{"formula": "Pd₃YP₂", "sg": "C2/m", "xc": "r2SCAN", "mean Bader effective charge Q_B of Y [e]": 1.83, "mean Bader effective charge Q_B of Pd [e]": -0.25, "mean Bader effective charge Q_B of P [e]": -0.54}
{"formula": "AgGe2AsS6", "sg": "C2/c", "xc": "r2SCAN", "mean Bader effective charge Q_B of Ag [e]": 0.48, "mean Bader effective charge Q_B of Ge [e]": 1.38, "mean Bader effective charge Q_B of As [e]": 0.93, "mean Bader effective charge Q_B of S [e]": -0.70}
{"formula": "CdAg", "sg": "Pm3̄m", "xc": "r2SCAN", "mean Bader effective charge Q_B of Ag [e]": -0.24, "mean Bader effective charge Q_B of Cd [e]": 0.24}
{"formula": "NiLuGe₃", "sg": "Cmmm", "xc": "r2SCAN", "mean Bader effective charge Q_B of Lu [e]": 1.66, "mean Bader effective charge Q_B of Ni [e]": -0.58, "mean Bader effective charge Q_B of Ge [e]": -0.36}